{"compound": "lead chloride", "system": "freestanding sheet", "method": "PET-MAD-S 1.6 (machine-learned potential)", "average two-dimensional elastic modulus E2D [N/m]": 16.76}
{"compound": "ZnGa2Se4", "system": "sheet", "method": "PBEsol", "average two-dimensional elastic modulus E2D [N/m]": 98.75}
{"compound": "WSSe", "system": "freestanding sheet", "method": "PBE", "average two-dimensional elastic modulus E2D [N/m]": 88.76}
{"compound": "SnPtSe₄", "system": "freestanding sheet", "method": "PBEsol", "average two-dimensional elastic modulus E2D [N/m]": 67.06}
{"compound": "ordered Cd₀.₅Zn₀.₅Cl₂", "system": "freestanding sheet", "method": "PBE", "average two-dimensional elastic modulus E2D [N/m]": 31.13}
{"compound": "SnSSe", "system": "freestanding sheet", "method": "LDA", "average two-dimensional elastic modulus E2D [N/m]": 67.32}
{"compound": "vanadium disulfide", "system": "freestanding sheet", "method": "PET-OMat-S (machine-learned potential)", "average two-dimensional elastic modulus E2D [N/m]": 83.32}
{"compound": "molybdenum diselenide", "system": "freestanding sheet", "method": "PBEsol", "average two-dimensional elastic modulus E2D [N/m]": 110.5}
{"compound": "titanium disulfide", "system": "freestanding sheet", "method": "PBEsol", "average two-dimensional elastic modulus E2D [N/m]": 80.72}
{"compound": "HfSnS₄", "system": "freestanding sheet", "method": "PBEsol", "average two-dimensional elastic modulus E2D [N/m]": 64.44}
{"compound": "TiSeTe", "system": "freestanding sheet", "method": "PET-MAD-S 1.6 (machine-learned potential)", "average two-dimensional elastic modulus E2D [N/m]": 36.09}
{"compound": "lithium tetrabromoaluminate", "system": "freestanding sheet", "method": "PBE", "average two-dimensional elastic modulus E2D [N/m]": 25.35}
{"compound": "ZnH₂O₂", "system": "freestanding sheet", "method": "PBE", "average two-dimensional elastic modulus E2D [N/m]": 47.84}
{"compound": "indium monoselenide", "system": "freestanding sheet", "method": "r2SCAN", "average two-dimensional elastic modulus E2D [N/m]": 53.01}
{"compound": "WMoSe4", "system": "sheet", "method": "GFN1-xTB (tight binding)", "average two-dimensional elastic modulus E2D [N/m]": 90.07}
{"compound": "zirconium diselenide", "system": "freestanding sheet", "method": "PBEsol", "average two-dimensional elastic modulus E2D [N/m]": 64.36}